optB86b-vdW run on HfZrO₄ in P-4m2, no. 115 finished: energy of formation = -3.73 eV/atom
SevenNet-l3i5 (machine-learned potential) run on In2GaAlS5O in Cm finished: energy of formation = -0.81 eV/atom
rev-vdW-DF2 run on MoSnS₄ in C2/m, no. 12 finished: energy of formation = -0.55 eV/atom
DFT (PBE) run on GaInN₂ in P4/mmm, no. 123 finished: energy of formation = 0.27 eV/atom
revPBE run on InAlSbAs in R3m finished: energy of formation = -0.20 eV/atom
revPBE run on Ru₅CoSi₂Ge in Amm2, no. 38 (remark: doubtful: it includes the strain energy of another functional's geometry) finished: energy of formation = -0.18 eV/atom
DFT (PBE) run on NiCu in P4/nmm finished: energy of formation = 0.02 eV/atom
DFT (PBE) run on TaNbC2 in P-3m1 finished: energy of formation = -0.63 eV/atom
MACE-MPA-0 (machine-learned potential) run on ZrVN₂ in P4/mmm, no. 123 finished: energy of formation = -1.30 eV/atom
PET-OMat-S (machine-learned potential) run on In₄Ga₃Sb₆As in R3m, no. 160 finished: energy of formation = -0.13 eV/atom
PET-MAD-S 1.6 (machine-learned potential) run on Hg2SSe in Cm finished: energy of formation = -0.24 eV/atom
PBE+U run on Ba3AgVO6 in R-3c finished: energy of formation = -2.55 eV/atom
r2SCAN meta-GGA run on RuIr₃Sn₄ in R3, no. 146 (remark: doubtful: it includes the strain energy of another functional's geometry) finished: energy of formation = -0.05 eV/atom
rev-vdW-DF2 run on LiPO₃ in R3m, no. 160 finished: energy of formation = -2.08 eV/atom; vs experiment: LiPO3 (monoclinic, P2/c): formation enthalpy = -1254.8 kJ/mol, or -2.601 eV/atom (298 K)
PET-OMat-S (machine-learned potential) run on SnGe₅C₂ in P3m1, no. 156 (remark: doubtful: it includes the strain energy of another functional's geometry) finished: energy of formation = 0.53 eV/atom
DFT-LDA run on Sr₃ZrHf₂O₉ in P4/mmm, no. 123 (remark: doubtful: it includes the strain energy of another functional's geometry) finished: energy of formation = -3.88 eV/atom